Computed values

formula & space group & case & method & remark & result \\
\hline
BDyNi$_4$ & P6/mmm, #191 & (10$\bar{1}$1) slab, non-spin-polarized & r2SCAN & - & work function 3.78 eV \\
CaBi4Ti4O15 & Cmc21 & - & HSE06 & without LO-TO splitting & top optical phonon 868 cm⁻¹ \\